Relaxed structures from a DFT study of the reaction O-Sb(OEt)2* + Sb(SiMe3)3 → O-Sb(OEt)(Sb(SiMe3)2)* + SiMe3(OEt) (ligand swap with a co-reactant; following O-H* + Sb(OEt)3 → O-Sb(OEt)2* + EtOH; the grafted Sb is bonded to one O of the surface) on α-cristobalite SiO2(101) with 4.9 single silanols per nm²

They can include metastable forms and reference structures, such as a clean host or a free molecule. Learned potentials proposed many of the starting structures, and made any amorphous part.

A slab (C8H38O65Sb2Si34), relaxed in r2SCAN+rVV10 with the first 40 atoms held:
147
Lattice="12.8567 0 0 -2.0524 12.6918 0 0 0 30" pbc="T T F"
H 7.08 2.814 6
H 3.353 5.987 6
H -0.375 9.16 6
H 8.755 12.333 6
H 1.73 0.184 6.474
H 10.859 3.357 6.474
H 7.132 6.53 6.474
H 3.405 9.703 6.474
O 5.86 1.102 7.332
O 2.133 4.275 7.332
O 11.262 7.448 7.332
O 7.535 10.621 7.332
Si 6.589 2.542 7.355
Si 2.862 5.715 7.355
Si -0.866 8.888 7.355
Si 8.264 12.061 7.355
Si 2.254 0.295 7.843
O 9.267 0.518 7.774
Si 11.383 3.467 7.843
O 5.539 3.691 7.774
Si 7.656 6.64 7.843
O 1.812 6.864 7.774
Si 3.929 9.813 7.843
O 10.941 10.037 7.774
O 0 2.816 7.898
O 9.129 5.989 7.898
O 5.402 9.162 7.898
O 1.675 12.335 7.898
Si 5.232 0.017 8.345
O 2.383 1.84 8.29
Si 1.505 3.19 8.345
O 11.512 5.013 8.29
Si 10.634 6.363 8.345
O 7.785 8.186 8.29
Si 6.907 9.536 8.345
O 4.058 11.358 8.29
O 7.806 2.577 8.414
O 4.078 5.75 8.414
O 0.351 8.923 8.414
O 9.481 12.096 8.414
Si 9.111 1.724 8.846
Si 10.773 11.237 8.847
O 10.408 2.682 8.862
Si 5.377 4.892 8.856
O 6.68 5.847 8.863
Si 1.65 8.066 8.856
O 2.954 9.02 8.864
O -0.773 12.184 8.867
O 1.535 3.842 9.816
O 10.676 7.015 9.816
O 6.938 10.169 9.823
O 5.229 0.583 9.865
O 10.498 10.664 10.33
O 8.958 1.164 10.351
O 5.192 4.327 10.36
O 1.459 7.51 10.363
O 0.153 2.115 11.219
O 9.17 5.355 11.182
Si 9.984 6.753 11.24
O 5.435 8.539 11.241
Si 4.607 0.377 11.345
Si 0.887 3.56 11.26
Si 6.255 9.938 11.258
O 1.723 11.68 11.406
O -0.177 4.73 11.602
O 8.963 7.956 11.572
O 5.281 11.18 11.58
O 3.637 1.624 11.676
Si 9.447 1.416 11.874
Si 5.662 4.545 11.897
Si 1.909 7.687 11.91
Si 11.019 10.828 11.85
O -0.382 10.151 11.964
O 7.138 3.935 12.144
O 10.907 0.795 12.15
O 9.556 2.985 12.241
O 3.39 7.096 12.153
Si 8.683 4.334 12.348
O 5.78 6.118 12.26
O -1.669 12.38 12.264
Si 12.472 1.105 12.376
O 2.048 3.613 12.376
O 11.13 6.728 12.381
Si 4.934 7.488 12.376
O 1.989 9.236 12.364
O 7.405 9.926 12.392
Si 1.1 10.592 12.436
O 5.786 0.365 12.459
Si -0.407 5.861 12.739
Si 8.719 9.055 12.732
O 8.369 0.679 12.813
Si 3.359 2.758 12.805
O 0.864 6.856 12.827
O 9.984 10.057 12.832
Si 5.127 12.287 12.757
O 4.625 3.774 12.867
O -0.12 1.805 13.824
O 8.912 5.059 13.797
O 5.152 8.179 13.841
O 1.042 11.164 13.943
H 0.796 1.778 14.144
H 9.817 5.011 14.138
O 8.38 8.293 14.135
O 2.957 2.111 14.226
O -0.749 5.142 14.163
H 8.622 7.358 14.189
H 6.065 8.191 14.16
H 4.972 10.615 14.227
O 5.152 11.562 14.208
H -0.409 4.247 14.287
H -0.438 8.832 14.457
H 3.519 1.425 14.668
H 6.379 2.005 14.723
H 10.76 8.322 14.758
H -1.269 11.863 14.938
C -1.145 8.554 15.239
H 9.904 11.378 15.181
H 1.505 7.47 15.364
Sb 2.336 11.006 15.435
O 4.468 0.31 15.495
C 5.991 2.166 15.73
H 5.189 2.903 15.674
H -0.786 7.642 15.719
H 3.17 7.952 15.717
C 10.867 11.518 15.681
C 2.293 7.437 16.118
H 2.575 6.386 16.246
C 5.498 0.868 16.329
H 6.794 2.578 16.345
H 6.334 0.161 16.408
H 10.749 12.304 16.43
Si -1.413 9.93 16.476
H 9.256 9.117 17.237
H 5.093 1.027 17.335
C 10.192 9.36 17.749
Sb 0.766 10.523 17.735
Si 1.754 8.114 17.785
H -0.408 6.864 17.893
H 10.525 8.468 18.283
C 0.471 6.967 18.532
H 4.017 8.855 18.52
H 9.983 10.137 18.486
H 0.905 5.971 18.662
C 3.256 8.173 18.907
H 3.708 7.179 18.984
H 0.137 7.318 19.51
H 2.992 8.505 19.913

A slab (C8H38O65Sb2Si34), relaxed in r2SCAN+rVV10 with the first 40 atoms held:
147
Lattice="12.8567 0 0 -2.0524 12.6918 0 0 0 30" pbc="T T F"
H 7.08 2.814 6
H 3.353 5.987 6
H -0.375 9.16 6
H 8.755 12.333 6
H 1.73 0.184 6.474
H 10.859 3.357 6.474
H 7.132 6.53 6.474
H 3.405 9.703 6.474
O 5.86 1.102 7.332
O 2.133 4.275 7.332
O 11.262 7.448 7.332
O 7.535 10.621 7.332
Si 6.589 2.542 7.355
Si 2.862 5.715 7.355
Si -0.866 8.888 7.355
Si 8.264 12.061 7.355
Si 2.254 0.295 7.843
O 9.267 0.518 7.774
Si 11.383 3.467 7.843
O 5.539 3.691 7.774
Si 7.656 6.64 7.843
O 1.812 6.864 7.774
Si 3.929 9.813 7.843
O 10.941 10.037 7.774
O 0 2.816 7.898
O 9.129 5.989 7.898
O 5.402 9.162 7.898
O 1.675 12.335 7.898
Si 5.232 0.017 8.345
O 2.383 1.84 8.29
Si 1.505 3.19 8.345
O 11.512 5.013 8.29
Si 10.634 6.363 8.345
O 7.785 8.186 8.29
Si 6.907 9.536 8.345
O 4.058 11.358 8.29
O 7.806 2.577 8.414
O 4.078 5.75 8.414
O 0.351 8.923 8.414
O 9.481 12.096 8.414
Si 9.112 1.724 8.847
Si 10.773 11.237 8.849
O 10.408 2.682 8.861
Si 5.377 4.892 8.857
O 6.68 5.847 8.863
Si 1.65 8.066 8.857
O 2.954 9.02 8.864
O -0.773 12.185 8.866
O 1.53 3.849 9.811
O 10.676 7.018 9.815
O 6.944 10.168 9.822
O 5.226 0.579 9.868
O 10.503 10.664 10.332
O 8.958 1.166 10.352
O 5.188 4.33 10.363
O 1.459 7.513 10.366
O 0.159 2.118 11.219
O 9.174 5.354 11.177
Si 9.983 6.755 11.238
O 5.432 8.536 11.232
Si 0.885 3.567 11.256
Si 6.252 9.934 11.252
Si 4.604 0.372 11.35
O 1.716 11.678 11.408
O -0.183 4.732 11.6
O 8.958 7.956 11.567
O 5.278 11.18 11.559
O 3.637 1.621 11.683
Si 9.445 1.416 11.877
Si 5.659 4.545 11.901
Si 1.905 7.69 11.914
Si 11.016 10.829 11.855
O -0.386 10.153 11.981
O 7.138 3.943 12.14
O 10.908 0.803 12.154
O 9.549 2.985 12.247
O 3.387 7.101 12.157
Si 8.682 4.339 12.346
O 5.773 6.119 12.267
O -1.675 12.382 12.265
Si 12.473 1.111 12.378
O 2.056 3.633 12.359
O 11.128 6.733 12.379
Si 4.931 7.492 12.376
O 1.985 9.238 12.372
O 7.398 9.924 12.391
Si 1.098 10.595 12.449
O 5.781 0.351 12.47
Si -0.412 5.862 12.739
Si 8.713 9.053 12.729
Si 5.128 12.274 12.748
O 8.367 0.671 12.81
Si 3.352 2.764 12.803
O 0.86 6.855 12.828
O 9.975 10.057 12.83
O 4.63 3.765 12.871
O -0.114 1.816 13.822
O 8.913 5.072 13.79
O 5.155 8.196 13.834
O 1.046 11.174 13.952
H 0.808 1.807 14.131
H 9.818 5.028 14.131
O 8.369 8.284 14.129
O 2.918 2.129 14.219
O -0.761 5.141 14.16
H 8.605 7.348 14.176
H 6.068 8.198 14.154
H 4.992 10.579 14.196
O 5.163 11.528 14.188
H -0.423 4.245 14.286
H -0.498 8.824 14.444
H 3.438 1.408 14.665
H 10.723 8.275 14.803
H -1.331 11.831 14.908
H 6.316 0.994 15.248
H 9.847 11.352 15.195
C -1.174 8.538 15.251
H 1.476 7.501 15.369
O 4.35 0.378 15.542
Sb 2.336 11.066 15.455
H -0.776 7.642 15.732
H 3.144 7.986 15.693
C 10.82 11.498 15.671
C 5.506 1.106 15.976
H 5.205 2.158 15.98
C 2.275 7.471 16.11
H 2.56 6.421 16.238
H 10.72 12.297 16.409
Si -1.44 9.923 16.478
H 9.236 9.115 17.272
H 4.288 12.344 17.342
C 5.973 0.684 17.351
H 6.801 1.315 17.68
Sb 0.736 10.551 17.725
Si 1.765 8.16 17.782
C 10.182 9.356 17.768
H -0.355 6.849 17.945
H 5.163 0.757 18.078
H 10.522 8.463 18.297
H 4.033 8.95 18.441
H 9.988 10.133 18.509
C 0.521 7.005 18.578
H 0.984 6.029 18.751
H 3.768 7.279 18.945
C 3.295 8.263 18.861
H 0.177 7.388 19.541
H 3.054 8.61 19.868

A slab (C8H38O65Sb2Si34), relaxed in r2SCAN+rVV10 with the first 40 atoms held:
147
Lattice="12.8567 0 0 -2.0524 12.6918 0 0 0 30" pbc="T T F"
H 7.08 2.814 6
H 3.353 5.987 6
H -0.375 9.16 6
H 8.755 12.333 6
H 1.73 0.184 6.474
H 10.859 3.357 6.474
H 7.132 6.53 6.474
H 3.405 9.703 6.474
O 5.86 1.102 7.332
O 2.133 4.275 7.332
O 11.262 7.448 7.332
O 7.535 10.621 7.332
Si 6.589 2.542 7.355
Si 2.862 5.715 7.355
Si -0.866 8.888 7.355
Si 8.264 12.061 7.355
Si 2.254 0.295 7.843
O 9.267 0.518 7.774
Si 11.383 3.467 7.843
O 5.539 3.691 7.774
Si 7.656 6.64 7.843
O 1.812 6.864 7.774
Si 3.929 9.813 7.843
O 10.941 10.037 7.774
O 0 2.816 7.898
O 9.129 5.989 7.898
O 5.402 9.162 7.898
O 1.675 12.335 7.898
Si 5.232 0.017 8.345
O 2.383 1.84 8.29
Si 1.505 3.19 8.345
O 11.512 5.013 8.29
Si 10.634 6.363 8.345
O 7.785 8.186 8.29
Si 6.907 9.536 8.345
O 4.058 11.358 8.29
O 7.806 2.577 8.414
O 4.078 5.75 8.414
O 0.351 8.923 8.414
O 9.481 12.096 8.414
Si 10.774 11.237 8.845
Si 9.109 1.72 8.855
O 10.408 2.678 8.863
Si 5.378 4.893 8.855
O 6.681 5.847 8.863
Si 1.65 8.067 8.857
O 2.955 9.019 8.863
O -0.774 12.186 8.867
O 5.23 0.625 9.844
O 1.519 3.828 9.824
O 10.675 7.005 9.821
O 6.957 10.166 9.824
O 10.504 10.65 10.322
O 8.947 1.161 10.363
O 5.191 4.338 10.363
O 1.457 7.523 10.368
O 9.23 5.296 11.197
Si 9.995 6.723 11.247
O 5.469 8.504 11.217
Si 4.604 0.393 11.316
O 0.136 2.118 11.262
Si 0.879 3.559 11.276
Si 6.275 9.91 11.254
O 1.744 11.679 11.32
O -0.167 4.745 11.623
O 8.941 7.9 11.575
O 5.274 11.13 11.571
O 3.619 1.618 11.678
Si 11.034 10.805 11.837
Si 9.426 1.359 11.901
Si 5.665 4.544 11.899
Si 1.916 7.71 11.911
O -0.353 10.155 11.946
O 7.143 3.94 12.135
O 3.396 7.109 12.142
O 10.9 0.761 12.159
O 9.516 2.921 12.308
O 5.778 6.111 12.292
O -1.677 12.355 12.264
O 5.798 0.38 12.408
Si 12.463 1.078 12.396
O 2.048 3.614 12.384
Si 8.691 4.302 12.365
O 11.14 6.746 12.388
Si 4.941 7.487 12.37
O 2.012 9.26 12.363
O 7.422 9.897 12.397
Si 1.131 10.623 12.389
Si 8.736 9.016 12.73
Si 5.079 12.228 12.747
O 8.375 0.566 12.835
Si 3.358 2.758 12.808
Si -0.394 5.886 12.752
O 0.876 6.882 12.837
O 10.015 10 12.807
O 4.631 3.763 12.859
O 8.914 5.049 13.805
O 5.153 8.217 13.821
O 1.09 11.298 13.849
O -0.129 1.726 13.866
O 8.421 8.259 14.143
H 4.995 10.491 14.145
H 0.785 1.695 14.189
O 2.978 2.128 14.241
H 9.817 4.997 14.151
O -0.751 5.187 14.182
H 8.635 7.316 14.175
H 6.052 8.17 14.173
O 4.923 11.454 14.169
H -0.338 4.338 14.374
H -0.689 9.283 14.464
H 3.599 1.485 14.672
H 6.627 2.072 14.659
H 10.114 11.731 14.942
H 11.006 8.127 15.105
O 4.673 0.404 15.323
C -1.061 8.832 15.384
H 8.925 10.529 15.466
Sb 2.083 11.187 15.542
H 5.4 2.962 15.569
C 6.199 2.223 15.651
H -0.251 8.259 15.842
C 9.755 11.158 15.798
C 5.673 0.92 16.211
H 6.488 0.192 16.303
H 6.976 2.626 16.303
H 9.371 11.869 16.533
Si 11.1 10.11 16.564
H 5.235 1.077 17.206
Sb 0.011 11.833 17.37
H 2.067 8.485 17.452
H 9.531 8.619 17.728
C 10.377 9.231 18.056
H 0.534 8.005 18.179
C 1.482 8.508 18.375
H 3.558 11.012 18.441
H 11.095 8.57 18.543
H 10.007 9.939 18.801
Si 1.24 10.256 19.021
H 2.024 7.916 19.12
C 2.935 11.001 19.34
H 2.859 12.028 19.705
H 3.469 10.415 20.094
H -0.718 9.8 20.497
C 0.289 10.198 20.634
H 0.197 11.194 21.072
H 0.808 9.559 21.355

A slab (C8H38O65Sb2Si34), relaxed in r2SCAN+rVV10 with the first 40 atoms held:
147
Lattice="12.8567 0 0 -2.0524 12.6918 0 0 0 30" pbc="T T F"
H 7.08 2.814 6
H 3.353 5.987 6
H -0.375 9.16 6
H 8.755 12.333 6
H 1.73 0.184 6.474
H 10.859 3.357 6.474
H 7.132 6.53 6.474
H 3.405 9.703 6.474
O 5.86 1.102 7.332
O 2.133 4.275 7.332
O 11.262 7.448 7.332
O 7.535 10.621 7.332
Si 6.589 2.542 7.355
Si 2.862 5.715 7.355
Si -0.866 8.888 7.355
Si 8.264 12.061 7.355
Si 2.254 0.294 7.843
O 9.266 0.518 7.774
Si 11.383 3.467 7.843
O 5.539 3.691 7.774
Si 7.656 6.64 7.843
O 1.812 6.864 7.774
Si 3.929 9.813 7.843
O 10.942 10.037 7.774
O 0 2.816 7.898
O 9.129 5.989 7.898
O 5.402 9.162 7.898
O 1.675 12.335 7.898
Si 5.232 0.017 8.345
O 2.383 1.84 8.29
Si 1.505 3.19 8.345
O 11.512 5.013 8.29
Si 10.634 6.363 8.345
O 7.785 8.186 8.29
Si 6.907 9.536 8.345
O 4.058 11.358 8.29
O 7.806 2.577 8.414
O 4.078 5.75 8.414
O 0.351 8.923 8.414
O 9.48 12.096 8.414
Si 9.103 1.719 8.85
O 10.408 2.672 8.866
Si 5.379 4.893 8.853
O 6.681 5.849 8.863
Si 1.65 8.065 8.854
O 2.954 9.018 8.864
Si 10.777 11.239 8.851
O -0.775 12.191 8.865
O 5.232 0.654 9.833
O 1.529 3.813 9.829
O 10.673 6.995 9.828
O 6.958 10.173 9.822
O 8.879 1.148 10.343
O 10.558 10.669 10.348
O 5.204 4.333 10.358
O 1.454 7.5 10.356
O 9.262 5.284 11.235
O 5.508 8.471 11.2
O 1.759 11.662 11.227
Si 4.598 0.39 11.297
O 0.1 2.141 11.277
Si 0.891 3.555 11.284
Si 10.019 6.715 11.269
Si 6.284 9.893 11.252
O -0.14 4.759 11.611
O 8.976 7.901 11.611
O 5.252 11.081 11.587
O 3.602 1.589 11.71
Si 9.399 1.311 11.866
Si 5.689 4.526 11.891
Si 1.939 7.69 11.89
Si 11.066 10.84 11.874
O 10.874 0.682 12.016
O 7.166 3.916 12.124
O 3.42 7.084 12.106
O -0.321 10.203 12.051
O 9.527 2.867 12.291
O 5.806 6.091 12.293
O 2.046 9.244 12.31
O -1.675 12.391 12.31
O 5.791 0.368 12.393
Si 12.398 1.081 12.371
O 2.058 3.6 12.392
Si 8.716 4.259 12.374
O 11.172 6.745 12.405
Si 4.963 7.463 12.352
O 7.437 9.899 12.389
Si 1.211 10.632 12.357
Si 8.757 9.037 12.743
Si 5.056 12.197 12.746
O 8.371 0.515 12.827
Si 3.37 2.75 12.829
O 4.654 3.746 12.843
Si -0.36 5.881 12.756
O 0.908 6.882 12.843
O 10.031 10.031 12.831
O 12.529 1.78 13.835
O 8.943 4.957 13.836
O 5.154 8.202 13.801
O 1.398 11.372 13.764
H 9.85 4.907 14.167
O -0.693 5.151 14.178
H 6.051 8.168 14.16
O 8.434 8.319 14.173
H 4.903 10.482 14.156
O 4.852 11.446 14.177
O 3.041 2.191 14.294
H -0.302 4.279 14.312
H 8.737 7.409 14.274
H 0.191 1.298 14.495
H 6.399 1.853 14.508
H -1.399 8.852 14.542
H 3.639 1.58 14.778
H 0.142 8.46 15.309
C -0.941 8.491 15.464
C 6.272 2.059 15.572
H 11.594 7.456 15.622
H 5.59 2.905 15.673
Sb 1.8 11.288 15.676
O 4.461 0.485 15.757
H 7.242 2.347 15.982
H 6.439 0.007 16.207
C 5.744 0.845 16.302
Sb -0.856 11.999 16.313
H 9.029 9.763 16.399
Si -1.413 9.545 16.938
C 9.606 9.449 17.27
H 5.614 1.072 17.368
H 3.111 2.151 17.517
H 9.321 8.418 17.501
H 1.468 2.603 17.962
H 9.32 10.076 18.117
C 2.35 2.05 18.294
H 0.605 8.946 18.285
C -0.476 8.926 18.442
Si 1.95 0.248 18.6
H -0.76 7.887 18.636
H 2.288 12.201 18.632
H 2.723 2.523 19.207
H -0.701 9.505 19.339
C 1.424 12.091 19.291
H 12.505 0.6 19.473
H 1.264 11.026 19.465
C 0.545 0.089 19.83
H -1.769 11.737 20.013
H 1.692 12.55 20.248
H 0.826 0.536 20.789

A slab (C8H38O65Sb2Si34), relaxed in r2SCAN+rVV10 with the first 40 atoms held:
147
Lattice="12.8567 0 0 -2.0524 12.6918 0 0 0 30" pbc="T T F"
H 7.08 2.814 6
H 3.353 5.987 6
H -0.375 9.16 6
H 8.755 12.333 6
H 1.73 0.184 6.474
H 10.859 3.357 6.474
H 7.132 6.53 6.474
H 3.405 9.703 6.474
O 5.86 1.102 7.332
O 2.133 4.275 7.332
O 11.262 7.448 7.332
O 7.535 10.621 7.332
Si 6.589 2.542 7.355
Si 2.862 5.715 7.355
Si -0.866 8.888 7.355
Si 8.264 12.061 7.355
Si 2.254 0.295 7.843
O 9.267 0.518 7.774
Si 11.383 3.467 7.843
O 5.539 3.691 7.774
Si 7.656 6.64 7.843
O 1.812 6.864 7.774
Si 3.929 9.813 7.843
O 10.941 10.037 7.774
O 0 2.816 7.898
O 9.129 5.989 7.898
O 5.402 9.162 7.898
O 1.675 12.335 7.898
Si 5.232 0.017 8.345
O 2.383 1.84 8.29
Si 1.505 3.19 8.345
O 11.512 5.013 8.29
Si 10.634 6.363 8.345
O 7.785 8.186 8.29
Si 6.907 9.536 8.345
O 4.058 11.358 8.29
O 7.806 2.577 8.414
O 4.078 5.75 8.414
O 0.351 8.923 8.414
O 9.481 12.096 8.414
Si 9.106 1.718 8.85
Si 10.778 11.24 8.848
O 10.407 2.676 8.863
Si 5.377 4.892 8.851
O 6.679 5.847 8.864
Si 1.653 8.066 8.854
O 2.953 9.022 8.862
O -0.774 12.191 8.865
O 5.251 0.642 9.834
O 1.545 3.838 9.818
O 10.634 6.989 9.836
O 6.923 10.173 9.826
O 8.923 1.126 10.341
O 5.183 4.307 10.345
O 10.551 10.679 10.344
O 1.479 7.494 10.354
O 0.084 2.139 11.182
Si 0.853 3.564 11.24
O 5.46 8.514 11.245
Si 4.599 0.396 11.289
O 9.16 5.355 11.274
Si 9.971 6.756 11.288
Si 6.25 9.928 11.267
O 1.756 11.676 11.262
O 3.585 1.612 11.626
O -0.19 4.752 11.564
O 8.987 7.983 11.649
O 5.24 11.136 11.614
Si 9.398 1.349 11.872
Si 5.659 4.518 11.878
Si 1.932 7.696 11.899
Si 11.07 10.875 11.863
O -0.33 10.221 12.039
O 10.873 0.74 12.125
O 7.119 3.884 12.131
O 9.52 2.919 12.22
O 5.788 6.086 12.24
O 3.407 7.095 12.164
Si 12.419 1.124 12.34
O 2.027 9.255 12.297
O -1.652 12.438 12.262
O 5.761 0.423 12.417
O 1.993 3.581 12.387
Si 8.661 4.277 12.385
O 11.139 6.735 12.411
Si 4.959 7.462 12.379
O 7.409 9.94 12.396
Si 1.196 10.64 12.386
Si 3.334 2.751 12.748
Si -0.389 5.866 12.724
O 8.35 0.578 12.827
O 4.592 3.761 12.831
O 0.871 6.868 12.799
Si 8.751 9.127 12.773
O 10.024 10.12 12.841
Si 5.035 12.257 12.771
O -0.21 1.863 13.784
O 5.232 8.124 13.849
O 1.352 11.372 13.805
O 8.853 4.887 13.877
H 0.702 1.848 14.111
O -0.673 5.11 14.143
O 2.981 2.071 14.189
H -0.434 4.175 14.184
H 9.76 4.946 14.199
H 6.148 8.062 14.155
O 8.415 8.495 14.233
O 4.802 11.547 14.213
H 5.061 10.622 14.291
H 3.508 1.309 14.451
H 9.123 8.06 14.721
H -0.993 12.444 14.785
H 11.261 7.115 15.272
H 9.914 11.021 15.352
H 11.12 8.866 15.602
Sb 1.933 8.294 15.814
Sb 1.572 11.088 15.762
C -1.152 12.118 15.819
H 9.636 12.689 15.871
C 10.245 11.799 16.042
C 11.18 7.874 16.052
O -0.376 10.942 16.07
H 5.517 9.286 16.18
H 1.221 0.243 16.483
H 10.27 7.687 16.635
H 4.89 6.359 16.656
H 0.195 5.35 16.944
H 4.696 10.588 17.045
C 5.076 9.569 17.137
H 10.079 11.452 17.064
Si -0.2 7.788 17.21
C 4.501 6.613 17.645
Si 3.76 8.333 17.646
C 0.025 6.018 17.791
H 3.763 5.855 17.915
H 5.88 9.582 17.88
H -0.874 5.677 18.315
H 5.325 6.549 18.362
H -0.656 9.928 18.363
H 0.868 5.92 18.478
C -0.523 8.895 18.685
H 11.412 8.568 19.177
C 3.165 8.749 19.375
H 0.281 8.855 19.419
H 2.691 9.731 19.423
H 2.448 8.011 19.742
H 4.017 8.754 20.062
